When Cu4Si [P213] is calculated with r2SCAN, the theoretical density is 8.02 g/cm³, the decomposition energy ΔEd (compound minus competing phases) is -7 meV/atom, the cohesive energy is 4.13 eV atom⁻¹ and the density of states at the Fermi level is 0.26 per eV per atom. In experiments on Cu4Si (phase not stated), the density is 7.53 g/cm³.
When orthorhombic O₄SiV₂ [Pnma, #62] is calculated with r2SCAN+U, the theoretical density is 4.16 g/cm³.